Relaxed structures from a DFT study of one Se atom on free-standing monolayer 1H-MoS2 with two S vacancies, one in each face and as close as they can be

They can include metastable forms, forms that only their symmetry keeps from distorting, and reference structures, such as a clean host or a free molecule. Many lattices were held, and may come from another functional. Learned potentials proposed many of the starting structures, and made any amorphous part.

A sheet (27 Mo, 52 S and 1 Se atoms), relaxed in r2SCAN+rVV10:
80
Lattice="14.2902 8.2505 0 -14.2902 8.2505 0 0 0 17" pbc="T T F"
S -4.751 2.742 6.797
S 4.748 2.742 6.798
S -0.001 5.45 6.819
S -9.571 5.525 6.819
S -6.363 5.502 6.786
S -3.165 5.477 6.792
S 3.163 5.478 6.793
S 6.36 5.502 6.787
S 9.569 5.526 6.819
S -4.765 8.25 6.78
S -1.585 8.24 6.787
S 1.583 8.24 6.788
S -7.965 8.252 6.792
S 4.762 8.25 6.78
S 7.963 8.252 6.792
S -6.346 11.008 6.787
S -3.163 11.021 6.792
S -0.001 11.016 6.798
S 3.161 11.021 6.792
S 6.343 11.008 6.787
S -1.538 2.662 6.86
S 1.536 2.662 6.861
S -11.217 8.251 6.861
S 11.215 8.25 6.86
S -1.538 13.839 6.86
S 1.536 13.839 6.861
Mo -6.353 3.667 8.345
Mo 6.35 3.667 8.346
Mo -4.764 6.412 8.339
Mo 4.761 6.414 8.34
Mo -6.356 9.167 8.34
Mo -3.174 9.169 8.34
Mo -0.001 9.166 8.346
Mo 3.172 9.17 8.34
Mo 6.354 9.168 8.34
Mo -0.001 3.631 8.414
Mo -3.171 3.652 8.366
Mo 3.169 3.653 8.367
Mo -11.146 6.435 8.414
Mo -7.949 6.421 8.353
Mo -1.588 6.407 8.353
Mo 1.585 6.407 8.354
Mo 7.946 6.421 8.353
Mo 11.145 6.435 8.414
Mo -9.543 9.169 8.367
Mo 9.54 9.169 8.366
Mo -4.756 11.923 8.353
Mo -1.58 11.929 8.367
Mo 1.578 11.93 8.367
Mo 4.754 11.923 8.353
Mo -1.55 0.894 8.478
Mo 1.548 0.894 8.478
Mo -0.001 14.712 8.478
S -4.773 2.755 9.914
S 4.771 2.755 9.915
S -9.521 5.497 9.927
S -6.352 5.502 9.902
S -3.183 5.501 9.909
S -0.002 5.507 9.928
S 3.18 5.502 9.91
S 6.349 5.503 9.903
S 9.519 5.497 9.927
S -4.765 8.25 9.894
S -1.592 8.249 9.902
S 1.589 8.25 9.903
S -7.936 8.254 9.909
S 4.763 8.251 9.896
S 7.934 8.255 9.909
S -6.351 10.998 9.902
S -3.175 10.994 9.909
S -0.001 10.99 9.914
S 3.173 10.995 9.91
S 6.349 10.999 9.902
S -1.616 2.749 9.978
S 1.613 2.75 9.979
S -11.103 8.273 9.978
S 11.1 8.274 9.978
S -1.576 13.728 9.979
S 1.573 13.729 9.979
Se -0.001 0 10.22

A sheet (27 Mo, 52 S and 1 Se atoms), relaxed in r2SCAN+rVV10:
80
Lattice="14.2902 8.2505 0 -14.2902 8.2505 0 0 0 17" pbc="T T F"
S 1.571 2.62 5.917
S -6.34 5.492 5.925
S -3.15 5.477 5.913
S 0.024 5.459 5.923
S 3.186 5.459 5.93
S 6.379 5.496 5.93
S -7.952 8.247 5.924
S -4.746 8.247 5.926
S -1.566 8.232 5.929
S 1.608 8.234 5.929
S 4.785 8.24 5.933
S 7.996 8.248 5.933
S -11.217 8.255 5.923
S 11.261 8.251 5.926
S -9.517 10.986 5.925
S -6.327 10.997 5.928
S -3.137 11.013 5.927
S 0.018 11 5.926
S 3.173 11.012 5.927
S 6.361 10.991 5.928
S 9.546 10.977 5.917
S -4.713 13.759 5.933
S -1.495 13.832 5.926
S 1.53 13.836 5.922
S 4.749 13.757 5.928
S -1.523 2.624 5.954
Mo -3.167 3.635 7.469
Mo 0.044 3.603 7.475
Mo 3.175 3.61 7.484
Mo -11.153 6.438 7.479
Mo -7.941 6.414 7.48
Mo -4.739 6.404 7.477
Mo -1.566 6.383 7.48
Mo 1.603 6.389 7.485
Mo 4.778 6.397 7.486
Mo 7.979 6.414 7.487
Mo 12.891 9.022 7.484
Mo -12.845 9.061 7.475
Mo -9.555 9.16 7.48
Mo -6.346 9.159 7.481
Mo -3.151 9.167 7.483
Mo 0.02 9.158 7.484
Mo 3.19 9.167 7.485
Mo 6.384 9.157 7.487
Mo 9.604 9.161 7.487
Mo -7.922 11.908 7.484
Mo -4.729 11.919 7.485
Mo -1.544 11.942 7.483
Mo 1.579 11.945 7.481
Mo 4.765 11.919 7.483
Mo 7.958 11.902 7.481
Mo -3.102 14.686 7.485
Mo 0.013 14.842 7.476
S -1.552 2.64 9.003
S 1.558 2.624 9.037
S -4.735 2.737 9.039
S 0.022 5.448 9.036
S -9.542 5.51 9.033
S -6.34 5.495 9.034
S -3.156 5.466 9.033
S 3.184 5.458 9.04
S 6.378 5.494 9.042
S -7.953 8.246 9.037
S -4.747 8.243 9.035
S -1.568 8.228 9.037
S 1.607 8.234 9.04
S 4.784 8.24 9.04
S 7.997 8.249 9.042
S -11.221 8.259 9.033
S 11.276 8.251 9.049
S -9.519 10.982 9.04
S -6.327 10.994 9.039
S -3.135 11.012 9.041
S 0.019 11.002 9.04
S 3.171 11.015 9.039
S 6.362 10.996 9.04
S -4.712 13.757 9.039
S -1.492 13.834 9.038
S 1.527 13.839 9.033
Se -1.583 2.661 11.087
